First-principles data

C9H7As3 (P-1), at 1 GPa by r2SCAN+rVV10 -> calculated minimum direct energy gap 0.821 eV
MgTiF6 (P-31c), +3% uniaxial strain along [0001], other dimensions held by PBEsol -> calculated minimum direct energy gap 4.825 eV
Hg2MgS3 (Cc) by r2SCAN0 -> calculated minimum direct energy gap 2.436 eV, median energy of optical transitions 7.173 eV
SrRbCl3 (R-3) by evGW0@r2SCAN -> calculated minimum direct energy gap 8.330 eV
Al6AsP5 (Cm), +1% uniaxial strain along [001] by HSE06@PBE -> calculated minimum direct energy gap 2.466 eV
MgSbTe2I (C2/m) by evGW@r2SCAN -> calculated minimum direct energy gap 2.201 eV
HgPb4SeTe4 (I4/mmm) by HSE06 -> calculated minimum direct energy gap 1.243 eV, median energy of optical transitions 2.601 eV
Bi2AgS3Cl (P21/m), +1% biaxial strain in the (001) plane by PBE0@PBE -> calculated minimum direct energy gap 2.548 eV
SnTiZrPb3O9 (Cm), -1.5% biaxial strain in the (010) plane by HSE06 -> calculated minimum direct energy gap 3.975 eV
C2As2F12N2Te4 (P21/c), at 3 GPa by HISS -> calculated minimum direct energy gap 2.042 eV
chalcopyrite-type CuPN2, -2.4% biaxial strain in the (001) plane by HSE06 -> calculated minimum direct energy gap 3.766 eV, median energy of optical transitions 10.25 eV, total energy per atom referenced to zero strain 10.45 meV atom⁻¹, average in-plane normal stress (+ tensile, − compressive) -7.290 GPa
zinc metasilicate ilmenite, +1% biaxial strain in the (10-10) plane by LAK -> calculated minimum direct energy gap 4.908 eV
Mg5Pb2S4Se3 (R3m) by HSEsol -> calculated minimum direct energy gap 1.662 eV
Cs2GeBr4 (I4/mmm) by HSE06 -> calculated minimum direct energy gap 1.835 eV
half-Heusler BiNiY, +2% biaxial strain in the (001) plane, other dimensions held by HSEsol -> calculated minimum direct energy gap 0.755 eV
SnTl2SeTe (P21/m) by BLYP -> calculated minimum direct energy gap 0.704 eV